perovskite-type ScRh3B, neutral scandium vacancy, Sc-rich regime by r2SCAN -> defect formation energy 5.66 eV
Sr7Zr(BO3)6 (R-3), neutral Zr vacancy, Zr-rich by r2SCAN -> defect formation energy 15.10 eV
orthorhombic In2TiO5 (Pnma, #62), neutral titanium vacancy, Ti-rich regime by r2SCAN -> defect formation energy 14.04 eV
monoclinic TiSn9O20 (C2/m, #12), neutral tin vacancy, 4i, frac. coords. 0.2 0 0.2, μ_Sn at the Sn-rich limit by r2SCAN -> defect formation energy 11.50 eV